Computed values

According to r2SCAN+rVV10, the Cu(111) surface carrying 9.1 adsorbed fluorine atoms per nm², with no termination before adsorption (0.66 nm² cell) (remark: from a provisional projection) has a mean ICOHP per F–Cu bond for F adsorbed in an fcc hollow and coordinated to 3 Cu of -1.17 eV and a mean ICOBI per F–Cu bond for F adsorbed in an fcc hollow and coordinated to 3 Cu of 0.12.